Calculated properties

We ran HSE06-D3(BJ)//r2SCAN+rVV10 with a CCSD(T) cluster correction on the etch step (*O)2Si(OH)2 + H2O(g) → (*O)Si(OH)3 + *OH (H2O breaking the Si-O back bond, with a neighbouring group of the surface as the proton's relay; once the site has reacted with 1 H2O) on (101)-oriented α-cristobalite SiO2 with 4.9 single surface silanol groups per square nanometer (1.63 nm² cell) (remark: r2SCAN+rVV10 missed its lab check on barriers; a higher saddle may lie on the way) and found that its reaction barrier measured from the adsorbed initial state is 2.18 eV, its transition-state energy relative to the separated reactants is 1.51 eV and its ΔE‡_rev is 1.55 eV.